Simulation summary

At the PBE level, Ba2CaWS6 (space group I4/m, tetragonal) ((001) in-plane biaxial strain of -1%) shows an energy relative to the unstrained cell of 1.466 meV/atom and a mean in-plane stress, positive in tension of -0.927 GPa.